Calculated properties

According to DFT (PBEsol), Nb randomly substituted for Al in Al-Nb compound Al3Nb (space group I4/mmm) (D022 structure, 3.1 per 100 lattice sites, or 4% of the Al sites) has a typical spacing from one niobium atom to the closest other niobium atom of 3.78 Å, a typical nearest-neighbor distance from Nb to Al of 2.71 Å and a typical spacing from one aluminum atom to the closest other aluminum atom of 2.71 Å.